Simulation summary

harmonic transition-state theory on RPBE//rev-vdW-DF2 gives Rh(cyclo[CCH₂CH₂CHCHCH₂CH₂CH])(a) → Rh(a) + cyclo[CCH₂CH₂CHCHCH₂CH₂CH](a) on the Rh(211) facet precovered by O at 15.0 per nm² (slab cell with a surface area of 1.07 nm²) (remark: the surface itself rearranges; the layer rearranges into a higher form than its reference, and a lower one may exist; the search may have missed a lower arrangement of the layer; a lower path may have been missed; only an estimate, as no saddle converged) a log10 of the backward rate constant in s⁻¹ (300 °C, per site at unit coverages) of 2.3.